We ran r²SCAN on AgGaSeS in I2$_{1}$2$_{1}$2$_{1}$ and found that its m*$_{DOS}$ (electrons) is 0.15 m0, its conduction-band effective DOS at 300 K is 1.4e+18 cm^-3, its splitting between the lowest and second-lowest conduction bands is 1.67 eV, its hole effective mass is 0.93 m0, its m$_{dh}$* is 1.2 m0 and its N$_{V}$ (300 K) is 3.2e+19 cm^-3.
We ran r2SCAN+rVV10 on CsSb (cesium monoantimonide) in P2$_{1}$2$_{1}$2$_{1}$ and found that its formation energy from the elements is -0.62 eV/atom.